Calculated properties

cassiterite (stannic oxide), substitutional Ni impurity at the Sn site (NiSn), charge state 0 by DFT-r2SCAN → O Bader charge (mean of 6 atoms, 1.9 Å from defect centre) -1.12 e, Sn Bader charge (mean of 2 atoms, 3.1 Å from defect centre) 2.57 e, O Bader charge (mean of 4 atoms, 3.6 Å from defect centre) -1.28 e, Sn Bader charge (mean of 3 atoms, 3.7 Å from defect centre) 2.58 e, O Bader charge (mean of 2 atoms, 4.6 Å from defect centre) -1.28 e, Bader effective charge of an individual Sn atom at a distance of 4.8 Å from the defect center 2.58 e
the gas-phase dissociative ionization e⁻ + SiHClBr → SiClBr + H⁺ + 2 e⁻ by B2GP-PLYP-D3(BJ)//ωB97X-D3(BJ) (remark: not checked against measurements) → thermochemical reaction threshold ΔE(0 K) 15.57 eV
NH2/NH-terminated β-Si3N4(0001) (6.0 NH2 nm⁻², 6.0 NH nm⁻²), reaction N-Hf(NEtMe)3* + N2H4 → N-Hf(NEtMe)2(NHNH2)* + HNEtMe (co-reactant's ligand exchange; following N-H* + Hf(NEtMe)4 → N-Hf(NEtMe)3* + HNEtMe; the grafted Hf is bonded to one NH and one NH2 of the surface), surface cell area 1.50 nm² by transition-state theory on ωB97M-V//r²SCAN+rVV10 (remark: r2SCAN+rVV10 missed its lab check on barriers; a higher saddle may lie on the way) → log10 of the rate constant in s⁻¹ from the adsorbed state at 100 °C -0.9, log10 of the rate constant in s⁻¹ from the adsorbed state at 200 °C 2.1, log10 of the rate constant in s⁻¹ from the adsorbed state at 300 °C 4.1, log10 of the rate constant in s⁻¹ from the adsorbed state at 400 °C 5.4
an interstitial N2 molecule in amorphous In-Ga-Zn oxide (In:Ga:Zn = 1:1:2), at a site beside a void where it rests at charge 0 as an N2 molecule, with N bonded to no metal, and N bonded to Zn at 2.31 Å, Fermi level at the conduction band minimum, against N2 gas by DFT-HSE06 (remark: a learned potential made the glass; not checked against measurements; without dispersion; one site in one model) → defect formation energy E^f[X^q] for q = 0 0.88 eV
Ti-doped zinc-blende Al0.67Sc0.33N (18.8% of cation sites) with 6.25% compensating cation vacancies, stress-free, Al20Sc16Ti9N48 SQS supercell, one configuration by r²SCAN+rVV10 (remark: not checked against measurements) → lattice constant a 4.570 Å
the gas-phase ligand exchange Pt(CH3)2(CO)2 + BH3 → PtH(CH3)(CO)2 + BH2CH3 by ωB97X-D3(BJ) → r(Pt–H) for the bond formed in the first product 1.60 Å, Pt–H Mayer bond order in the first product (new bond) 0.85, partial atomic charge (Hirshfeld) on Pt in product 1 0.19 e, length of the newly formed B–C bond in the second product 1.56 Å, B-C Mayer BO (bond formed, product 2) 1.16, Hirshfeld charge on B in the second product 0.18 e
indium gallium oxide (amorphous, 1 In per 1 Ga), O atom (bonded to 2 Ga; 3.60 Å from the defect) at an O vacancy holding one H (charge +1; as H on metal; the missing O was bonded to 3 In; nearest metals In at 2.0 Å, In at 2.1 Å, In at 2.5 Å, Ga at 3.2 Å and In at 3.5 Å) by DFT-r2SCAN (remark: not checked against measurements; a learned potential made the glass; without the cell's charged background, about 0.2 eV higher per unit of positive charge; with the core hole its sign may differ) → initial-state contribution to the O 1s binding energy shift from the average over O atoms in the defect-free film -0.17 eV, initial-state contribution to the O 1s binding energy shift, referenced to the same atom with no defect present 0.13 eV
InGaZnO4 in a low-density amorphous state at 4.75 g/cm³, Ga atom (bonded to 4 O; 2.94 Å from the defect) at interstitial H (charge +1; as a hydroxyl; nearest metals Zn at 2.3 Å, Zn at 2.4 Å, In at 2.6 Å, Zn at 2.7 Å and Ga at 2.9 Å) by HSE06 on r²SCAN geometries (remark: such values missed their lab check; a learned potential made the glass) → quadrupole interaction constant C_Q of the ⁷¹Ga nucleus -19.5 MHz
Pt(CH3) adsorbed on Pt(111) by rev-vdW-DF2 → sum of net atomic Bader charges over the adsorbate 0.05 e, ΔΦ (after minus before adsorption) at one adsorbate per 1.29 nm² -0.47 eV, highest unscaled harmonic adsorbate frequency ω_max 3013 cm-1
zinc-blende BP (F-43m), C on B's site, charge +1, no free-carrier scattering, 1e20 defects/cm³ by HSE06 (partly with r²SCAN force constants) + T-matrix and Boltzmann transport (remark: the same calculation in r2SCAN missed its lab check on dopants that give free carriers) → mean defect-induced phonon scattering rate at 1.5 THz 0.0012 ns⁻¹, mean defect-induced phonon scattering rate at 2 THz 0.0038 ns⁻¹, mean defect-induced phonon scattering rate at 3 THz 0.022 ns⁻¹, mean defect-induced phonon scattering rate at 4 THz 0.084 ns⁻¹, mean defect-induced phonon scattering rate at 6 THz 0.72 ns⁻¹, mean defect-induced phonon scattering rate at 8 THz 4.4 ns⁻¹
gas-phase abstraction Ru(cymene)(chd) + H → Ru(cyclo[C(C(CH3)2)CHCHC(CH3)CHCH])(chd) + H2, chd: 1,3-cyclohexadiene, cymene: p-cymene by r²SCAN-D4//ωB97X-D3(BJ) (remark: the same calculation in ωB97M-V missed its lab check on transition metals' reaction enthalpies) → H(products) − H(reactants) at 298 K -87.5 kJ/mol
polar orthorhombic (Pca21) Hf0.5Zr0.5O2 with Se on 3.12% of the anion sites, stress-free, Hf16Zr16O62Se2 SQS supercell, one configuration by r²SCAN+rVV10 → mean net Bader charge of Hf 2.71 e, mean net Bader charge of Zr 2.66 e, mean net Bader charge of O -1.35 e, mean net Bader charge of Se -1.03 e